low-density a-InGaZnO<sub>4</sub> model with ρ = 5.24 g·cm⁻³, O atom (bonded to 1 In and 2 Ga; 3.35 Å from the defect) at interstitial H (charge -1; as a hydroxyl; nearest metals Ga at 2.5 Å, Ga at 2.7 Å, In at 2.7 Å, Ga at 3.3 Å and Zn at 3.3 Å) | r2SCAN (remark: such values missed their lab check; a learned potential made the glass; metals trap two of the electrons, and in HSE06 such forms are almost never as stable as charge +1; includes a lasting rearrangement of the glass) | ¹⁷O quadrupole coupling constant (C_Q) 4.79 MHz | electric field gradient asymmetry parameter 0.22